DFT results

formula, case, method, remark, result
oxidation of the Si–Si bond in the silicon cluster model SiF3-SiH2OH by HO2⁻ in aqueous solution, "3 further explicit waters, etchant at 1 mol/L, an alternative to the lowest path found, multistep oxidation", r2SCAN-D4/SMD//B3LYP-D4, this method missed its lab check, Gibbs free energy barrier at 25 °C (largest rise from the reactants or any preceding minimum) 51.7 kJ mol⁻¹
hydrolytic Si–N bond cleavage in the silicon nitride model cluster Si(OH)3–N(SiH3)2 by water with CH₃COOH assistance in the aqueous phase, "3 further explicit waters, etchant at 1 mol/L, an alternative to the lowest path found, associative path", r2SCAN-D4/SMD//B3LYP-D4, this method missed its lab check; ωB97M-V's Si-N barriers are far below those from measured etch rates, Gibbs free energy barrier at 25 °C (largest rise from the reactants or any preceding minimum) 77.1 kJ mol⁻¹
the aqueous oxidation of the Ga-As bond of Ga(OH)2(H2O)-AsH2 (a cluster model of GaAs) by Cl2, "3 further explicit waters, etchant at 1 mol/L, multistep oxidation", r2SCAN-D4/SMD//B3LYP-D4, "this method missed its lab check; rough, as its top isn't a saddle; the metal has fewer neighbors than in many solids, so may react far more easily than its film; the metal may hold too few waters; ωB97M-V's barriers on metals are below measured ones", Gibbs free energy barrier at 25 °C (largest rise from the reactants or any preceding minimum) 20.3 kJ mol⁻¹; log10 of the pseudo-first-order Eyring rate constant per bond in s⁻¹ at 25 °C and 1 mol/L etchant 9.2
aqueous cleavage of the Si-Si bond of SiF-Si across the dimer of a nine-atom cage cut from Si(100) and capped with H (a cluster model of silicon) by water, "3 further explicit waters, in pure water, associative path", r2SCAN-D4/SMD//B3LYP-D4, this method missed its lab check, Gibbs free energy barrier at 25 °C (largest rise from the reactants or any preceding minimum) 64.9 kJ mol⁻¹; log10 of the Eyring rate constant per bond (s⁻¹) in pure water at 25 °C 1.4
NH3-mediated hydrolytic cleavage of the Si–Si bond of the silicon model cluster SiH(OH)2-SiH3 in water, "3 further explicit waters, etchant at 1 mol/L, an alternative to the lowest path found, associative path", ωB97M-V/SMD//B3LYP-D4, this method missed its lab check, Gibbs free energy barrier at 25 °C (largest rise from the reactants or any preceding minimum) 54.1 kJ mol⁻¹
aqueous cleavage of the Ti-O bond of TiF3-OSi(OH)3 (a cluster model of a silicate of Ti) by water, "3 further explicit waters, in pure water, hydrolysis", PBE0-D3(BJ)/SMD//B3LYP-D4, "this method missed its lab check; rough, as its top isn't a saddle; the metal has fewer neighbors than in many solids, so may react far more easily than its film; the metal may hold too few waters; ωB97M-V's barriers on metals are below measured ones; forms with a further bridge, which can be much lower, were left out", Gibbs free energy barrier at 25 °C (largest rise from the reactants or any preceding minimum) 36.1 kJ mol⁻¹; log10 of the Eyring rate constant per bond (s⁻¹) in pure water at 25 °C 6.5
"HF2⁻ attack, with NH4⁺, on the Si-Si bond of Si(OH)-Si in water, at a corner site of a ten-atom Si cluster capped with H that models a Si(111) surface", "3 further explicit waters, etchant at 1 mol/L, its parts already together, associative path", ωB97M-V/SMD//B3LYP-D4, this method missed its lab check, "Gibbs free energy barrier at 25 °C (largest rise from the reactants or any preceding minimum) 75.5 kJ mol⁻¹; log₁₀(k_TST/s⁻¹) per bond (25 °C, [preassociated etchant] = 1 M) -0.4"
aqueous F⁻ attack on cluster-modeled low-k organosilicate (Si(CH3)(OH)2-CH3) with Si-C bond rupture, "3 further explicit waters, etchant at 1 mol/L, associative path", r2SCAN-D4/SMD//B3LYP-D4, this method missed its lab check, Gibbs free energy barrier at 25 °C (largest rise from the reactants or any preceding minimum) 154.6 kJ mol⁻¹; log10 of the pseudo-first-order Eyring rate constant per bond in s⁻¹ at 25 °C and 1 mol/L etchant -14.3
"aqueous cleavage of the Si-H bond of Si-H at a corner of a ten-atom cage cut from silicon and capped with H, as on a (111) face (a cluster model of silicon) by water (helped by H3PO4)", "3 further explicit waters, etchant at 1 mol/L, an alternative to the lowest path found, direct path with no adduct", r2SCAN-D4/SMD//B3LYP-D4, this method missed its lab check, Gibbs free energy barrier at 25 °C (largest rise from the reactants or any preceding minimum) 141.1 kJ mol⁻¹
the aqueous oxidation of the Si-Sb bond of SiH2(OH)-SbH2 (a cluster model of antimony-doped silicon) by peracetic acid with HF, "3 further explicit waters, etchant at 1 mol/L, its parts already together, an alternative to the lowest path found, multistep oxidation", PBE0-D3(BJ)/SMD//B3LYP-D4, "this method missed its lab check; rough, as a constrained structure stands in for a saddle", Gibbs free energy barrier at 25 °C (largest rise from the reactants or any preceding minimum) 62.5 kJ mol⁻¹
the aqueous oxidation of the Si-Si bond of Si(SiH3)(OH)2-SiH3 (a cluster model of silicon) by HO2⁻, "no further explicit waters, etchant at 1 mol/L, multistep oxidation", ωB97M-V/C-PCM//B3LYP-D4, this method missed its lab check; with so few waters the barrier may be far off, Gibbs free energy barrier at 25 °C (largest rise from the reactants or any preceding minimum) 23.6 kJ mol⁻¹; log10 of the pseudo-first-order Eyring rate constant per bond in s⁻¹ at 25 °C and 1 mol/L etchant 8.7
the aqueous cleavage of the Si-Ge bond of Si(GeH3)(OH)2-GeH3 (a cluster model of SiGe) by F⁻, "no further explicit waters, etchant at 1 mol/L, associative path", LC-ωPBE-D3(BJ)/SMD//B3LYP-D4, this method missed its lab check; with so few waters the barrier may be far off; ωB97M-V's barriers for Ge and SiGe are far above those from measured etch rates, Gibbs free energy barrier at 25 °C (largest rise from the reactants or any preceding minimum) 24.6 kJ mol⁻¹; log10 of the pseudo-first-order Eyring rate constant per bond in s⁻¹ at 25 °C and 1 mol/L etchant 8.5
H2O2-induced oxidation in water of the Ge–Se linkage in a GeH2(OH)–SeGeH3 cluster representing GeSe, "3 further explicit waters, etchant at 1 mol/L, a second alternative to the lowest path found, multistep oxidation", PBE0-D3(BJ)/SMD//B3LYP-D4, this method missed its lab check, Gibbs free energy barrier at 25 °C (largest rise from the reactants or any preceding minimum) 125.6 kJ mol⁻¹
H3PO4-mediated splitting of the Y–O bond in the Y(OH)2(H2O)-OSi(OH)3 cluster model of yttrium silicate in aqueous media, "3 further explicit waters, etchant at 1 mol/L, a path on which the metal first binds the new group", LC-ωPBE-D3(BJ)/SMD//B3LYP-D4, "this method missed its lab check; the metal has fewer neighbors than in many solids, so may react far more easily than its film; the metal may hold too few waters; ωB97M-V's barriers on metals are below measured ones; forms with a further bridge, which can be much lower, were left out", Gibbs free energy barrier at 25 °C (largest rise from the reactants or any preceding minimum) 40.9 kJ mol⁻¹; log10 of the pseudo-first-order Eyring rate constant per bond in s⁻¹ at 25 °C and 1 mol/L etchant 5.6
aqueous ClO⁻ oxidation of the corner SiH-Si bond on an H-terminated Si10 cage representing Si(111), "3 further explicit waters, etchant at 1 mol/L, multistep oxidation", ωB97M-V/SMD//B3LYP-D4, "this method missed its lab check; only the oxidant's O transfer was searched, and its Cl transfer may be much faster", Gibbs free energy barrier at 25 °C (largest rise from the reactants or any preceding minimum) 61.1 kJ mol⁻¹; log10 of the pseudo-first-order Eyring rate constant per bond in s⁻¹ at 25 °C and 1 mol/L etchant 2.1; log_10 of the per-bond second-order Eyring rate constant (M⁻¹ s⁻¹) at 25 °C in the dilute limit 2.1
wet-etch step in which aqueous HF2⁻ breaks the Ge-Si bond of the SiGe cluster model GeH2(SiH3)-SiH3, "4 further explicit waters, etchant at 1 mol/L, direct path with no adduct", ωB97M-V/SMD//B3LYP-D4, this method missed its lab check; ωB97M-V's barriers for Ge and SiGe are far above those from measured etch rates, Gibbs free energy barrier at 25 °C (largest rise from the reactants or any preceding minimum) 155.4 kJ mol⁻¹; log10 of the pseudo-first-order Eyring rate constant per bond in s⁻¹ at 25 °C and 1 mol/L etchant -14.4; log_10 of the per-bond second-order Eyring rate constant (M⁻¹ s⁻¹) at 25 °C in the dilute limit -14.4